Computed values

crystal; space group; case; method; remark; formation energy [eV per atom]
zinc-blende SnGe; -; -; PBE; -; 0.03
LaNi2PbSi; I4mm; -; PBE; -; -0.48
TaNbP2; No. 44; Imm2 ordered phase, 33% dissimilar pairs; LAK; doubtful: it includes the strain energy of another functional's geometry; -0.97
In5SbAs4; Cm; -; LAK; doubtful: it includes the strain energy of another functional's geometry; -0.42
ZnCdO2; No. 123; -; RPBE; doubtful: it includes the strain energy of another functional's geometry; -0.91
Mn3Zn; No. 139; -; revPBE; -; -0.01
Rb2Fe2O3; No. 62; -; PBE+U; -; -1.54
LaBi2AlO6; No. 146; -; LDA; doubtful: it includes the strain energy of another functional's geometry; -2.36
BaSiCO; No. 156; -; SevenNet-0 (machine-learned potential); -; -0.87
vanadium(II) selenide; No. 225; input structure in space group R-3m; PET-OMat-S (machine-learned potential); not the ground state; -0.33
In3Se2S; No. 8; -; LDA; doubtful: it includes the strain energy of another functional's geometry; -0.51
LiPt7; No. 225; -; PET-OMAD-S (machine-learned potential); -; -0.25
Re3Fe3Pd2; No. 38; -; PBE; doubtful: it includes the strain energy of another functional's geometry; 0.13
Zr2TiTaSi8; No. 3; -; PBE; doubtful: it includes the strain energy of another functional's geometry; -0.52
Au2SbCl; R3m; -; PBEsol+D4; -; 0.10
W2MoHfSi5; No. 8; -; LAK; -; -0.14